gas-phase dissociative ionization e⁻ + YCl2(OSiMe3) → YCl2 + OSiMe3⁺ (rearranged) + 2 e⁻ / ωB97M-V//ωB97X-D3(BJ) (remark: not checked against measurements) / thermochemical onset at 0 K: 11.79 eV
ZB gallium arsenide, vacancy–Be complex (V_As–Be_Ga), charge 0, Cs symmetry, local vibrational mode: the 2nd highest of 3, mainly a stretch of As-Be / HSE06 at r²SCAN's lattice / harmonic frequency calculated in the 64-atom host supercell with one k-point: 579 1/cm